DFT results

formula; symmetry; system; functional; energy of formation [eV per atom]
Li2GeVO5; P4/nmm; -; GGA-PBEsol; -2.14
CuMn2F6; C2; -; r²SCAN+U; -2.57
Li3RuO4; P2/c; -; r²SCAN+rVV10; -1.84
HgAl2Te4; Cmce; -; r²SCAN+rVV10; -0.41
NaCu4TeSe3; P-6m2; spin-unpolarized; r²SCAN; -0.30
CdInCl3; Pnma; -; r²SCAN+rVV10; -1.27
ThI3F; C2/m; -; r²SCAN+rVV10; -2.16
FeSbO3; P4mm; -; PBE+U; -1.51
Cs2PtP2; Cmcm; -; GGA-PBE; -0.57
Ca3Al2Ge3; Cmcm; -; LDA; -0.59
TaVGeC; P63mc; -; GGA-PBE; -0.48
BPH3F5; Cm; -; r²SCAN+D4; -1.92
ZrMn6Sn4P2; P6/mmm; -; r²SCAN; -0.21
VPdP8; P-31c; -; r²SCAN; -0.32
Ni2BeH; I-4m2; -; GGA-PBE; -0.21
NiCr2GeO6; R3; -; r²SCAN+U; -2.00
Ru2ZrSb; I4/mmm; -; r²SCAN; -0.49
MgW4Pt5; P4/m; -; GGA-PBE; -0.26
TeS2 (tellurium disulfide); P-3m1; -; r²SCAN+rVV10; 0.08
Li3ScF6; P-3c1; -; PBE0; -3.52
CsNaSnO3; Cmcm; -; r²SCAN; -1.79
ordered CuIn0.5Ga0.5S2; I-4; -; GGA-PBE; -0.54
MnAg2Au2; C2/m; -; GGA-PBE; -0.02
kagome metal CsTi3Bi5; -; -; r²SCAN+rVV10; -0.39
ordered SrSe0.5S0.5; R-3m; -; r²SCAN; -2.41
CsAgF6; R-3; -; r²SCAN; -1.53
BaInO2Cl; P-6m2; -; r²SCAN; -1.92
WMn4SiB2; I4/mcm; -; r²SCAN; -0.26
K2Cd3As4; Ibam; -; r²SCAN+rVV10; -0.36
Cs2Cu2SnSe4; C222; -; HSE06; -0.74
Hf3GeO8; Pca21; -; HSE06; -3.11
Ba2CeMoO6; Fm-3m; -; r²SCAN; -3.02